ωB97X-D3(BJ) run on gas-phase protonolysis TS for ReF6 + HI → ReF5I + HF, doublet pathway finished: H-F distance (forming bond) = 1.37 Å, H-F Mayer bond order (forming bond) = 0.21
ωB97X-D3(BJ) run on reactant-side complex in the gas-phase protolytic ligand exchange PtF6 + (CH3)3CNH2 → Pt((CH3)3CNH)F5 + HF, spin triplet finished: H-F distance (bond that the reaction forms) = 1.55 Å, H-F Mayer bond order (bond that the reaction forms) = 0.15
ωB97X-D3(BJ) run on reactant-side complex in the gas-phase protolytic ligand exchange TiF4 + CH3C(O)OH → Ti(CH3C(O)O)F3 + HF, spin multiplicity 1 finished: H-F distance (bond that the reaction forms) = 1.70 Å, H-F Mayer bond order (bond that the reaction forms) = 0.08
ωB97X-D3(BJ) run on the gas-phase protolysis MoHF5 + H2 → MoH2F4 + HF finished: H-F distance (new bond in the second product) = 0.93 Å, H-F Mayer bond order (new bond in the second product) = 0.97
ωB97X-D3(BJ) run on gas-phase protonolysis TS for Ta(NH2)2F3 + NH3 → Ta(NH2)3F2 + HF, via the spin-singlet route finished: H-F distance (forming bond) = 0.99 Å, H-F Mayer bond order (forming bond) = 0.77